Simulation summary

With revPBE, we obtain for CoAu2Ag (space group C2/m) a near-Fermi-level density of states (DOS, window half-width ≈ 0.2 eV) of 0.892 states/eV per atom, an average Fermi velocity of 3.058 10⁵ m/s, a near-EF spin polarization of -67.21 % and a maximum spin magnetic moment on a single atom of 1.810 μ_B.

With PET-OMAD-S (machine-learned potential), we obtain for a 2D slab of TiSnSe4 (biaxial in-plane strain ε = +0.75%) a strain-induced change in total energy of 0.938 meV atom⁻¹ and an avg. in-plane σ2D (tension > 0) of 0.505 N/m.

Calculations on HfTaN2 (space group P-6m2) with LDA yield a near-Fermi-level density of states (DOS, window half-width ≈ 0.2 eV) of 0.321 states/eV per atom and an average Fermi velocity of 4.950 10⁵ m/s.

Measurements on HfO2 (PbCl2 type, Pnma) find a bulk modulus of 340 GPa. Calculations on rutile hafnia with LDA yield a bulk modulus K of 243 GPa.